Simulation summary

Task: estimate the r2SCAN result for Ir6Al2B (Fm-3m).
Answer: density of states at the Fermi level with spin-orbit coupling 0.56 per eV per atom and cohesive energy including spin-orbit coupling 6.16 eV/atom

Task: estimate the HSE06 result for RbKPdSe2 (Imm2, no. 44).
Answer: calculated bandgap 1.74 eV

Task: estimate the r2SCAN result for Ni3Sb (Pm-3m, no. 221).
Answer: shortest Ni–Ni distance 2.61 Å and Ni–Sb nearest-neighbor distance 2.61 Å

Task: estimate the r2SCAN+rVV10 result for KInPaCl6 (P-31c, no. 163).
Answer: hull distance 32 meV atom⁻¹, cohesive energy per atom 4.03 eV/atom, D_calc 3.29 g/cm³ and ΔEf with SOC -1.997 eV/atom

Q: What does r2SCAN give for Co2As (dicobalt arsenide) (P-62m, no. 189) (remark: metallic, and in good metals electrons carry most of the heat)?
A: The B/G is 2.67, the longitudinal speed of sound is 5.33 km/s, the shear wave velocity is 2.66 km/s, the Debye sound velocity vD is 2.99 km/s, the Debye temperature TD is 387 K and the glass limit of κ_lat is 1.1 W/mK.

Q: What does r2SCAN give for NaInSi2O6 clinopyroxene?
A: The me* (4° from a*) is 0.42 mₑ, the conduction-band effective mass along b is 0.44 mₑ and the electron effective mass at 4° from the c axis is 0.48 mₑ.

Q: What does r2SCAN+U give for TlFeF4 (C2/c, no. 15)?
A: The electron DOS effective mass is 29 mₑ, the effective density of states in the conduction band at 300 K is 4e+21 per cm³, the separation between the lowest conduction band and the next one of the same spin is 0.11 eV, the hole effective mass is 2.0 mₑ, the hole DOS effective mass is 2.2 mₑ and the valence band effective density of states Nv at 300 K is 8e+19 per cm³.

Q: What does r2SCAN+rVV10 shifted to the HSE06 gap give for Cs3HoY2S6 (C2/m, no. 12) (remark: 4f levels left out)?
A: The photon energy at which the direct absorption coefficient reaches 1 μm⁻¹ is 3.64 eV, the calculated onset energy in excess of the band gap Eg is 0.60 eV, the photon energy at which the direct absorption coefficient reaches 10 μm⁻¹ is 3.80 eV, the direct-transition absorption coefficient α(589 nm) is 0.00 per μm and the photovoltaic efficiency limit of a 0.5 μm film from direct optical transitions is 0.6 %.